DFT results

According to B3LYP-D4/C-PCM with 12 explicit outer waters, aqueous-phase [Ti(C8H5O4)(OH)3(H2O)2] (octahedral, singlet, ligand bound by 1 carboxyl O, protonated at carboxyl O; ligand, in any protonation state: phthalate) has an average Ti–O(carboxyl) bond length of 2.066 Å, an average Ti–O distance to the hydroxo ligands of 1.850 Å, an average Ti–OH₂ bond length of 2.163 Å, a hydrogen-bond number NHB (donor: solute, acceptor: outer waters) of 5 and a number of hydrogen bonds accepted from outer-sphere water molecules of 7.